Q: What does r²SCAN give for Cr1 Cu2 Ni9 in #123?
A: The near-Fermi-level density of states (DOS, window half-width ≈ 0.4 eV) is 1.052 states/eV per atom, the near-E<sub>F</sub> spin polarization is -34.74 % and the largest local spin magnetic moment μ<sub>spin</sub> is 2.304 μ_B.

Task: estimate the PBEsol+DMFT result for a neutral F interstitial defect (F<sub>i</sub>) in S5 Se3 V2 W2 in #156 (cell size N<sub>atoms</sub> = 36).
Answer: largest screened d-shell local moment in the paramagnetic phase 0.543 μ_B and largest instantaneous d-electron local moment 1.849 μ_B

Task: estimate the PBEsol+SOC result for the (100) surface of Ru3CoAl4 in I4/mmm (6.2 Å film).
Answer: net magnetization 0.14 μB/atom

Task: estimate the r²SCAN result for the (101) surface of CaLa2O2 in I4/mmm (12.0 Å film).
Answer: near-Fermi-level density of states (DOS, window half-width ≈ 0.2 eV) 0.806 states/eV per atom

Task: estimate the HSE06 result for a neutral Zn vacancy defect (VZn) (site 2 of 5) in Rh1 Zn15 in #149 (48-atom cell, Rh-rich growth conditions) (remark: doubtful: it includes the strain energy of another functional's geometry).
Answer: formation energy E<sub>f</sub> 0.02 eV

Q: What does r²SCAN give for a neutral As vacancy defect (VAs) (site 1 of 2) in As2 Bi1 Se1 Y4 in #10 (cell size N<sub>atoms</sub> = 32)?
A: The near-Fermi-level density of states (DOS, window half-width ≈ 0.4 eV) is 0.308 states/eV per atom.

Task: estimate the PBEsol result for Ba1 O8 V3 in #11.
Answer: calculated ε(lowest unoccupied) − ε(highest occupied) 0.259 eV

Task: estimate the PET-OMAD-S (machine-learned potential) result for Ge replacing Si (GeSi) in Au1 Lu1 Si1 in #187 (1/8 substitution).
Answer: substitutional energy -0.32 eV

Task: estimate the r²SCAN result for a neutral Ag vacancy defect (VAg) in Ag2 Rb2 Se4 Th1 in #12 (cell size N<sub>atoms</sub> = 27).
Answer: average outward relaxation of the first-neighbor shell around the defect -0.049 Å and maximum change in position of a host atom 0.113 Å

Q: What does r²SCAN give for a neutral Sn vacancy defect (VSn) in Fe1 La2 O6 Sn1 in #148 (cell size N<sub>atoms</sub> = 40) (remark: not the ground state)?
A: The average outward relaxation of the first-neighbor shell around the defect is 0.217 Å and the maximum change in position of a host atom is 0.762 Å.

Task: estimate the HSE06 result for the (001) surface of VRh2 in Pnma (15.3 Å film) (remark: doubtful: it includes the strain energy of another functional's geometry).
Answer: specific surface energy 2.45 J m-2

Task: estimate the HISS result for famatinite-type Cu<sub>3</sub>SbSe<sub>4</sub>.
Answer: near-Fermi-level density of states (DOS, window half-width ≈ 0.4 eV) 0.059 states/eV per atom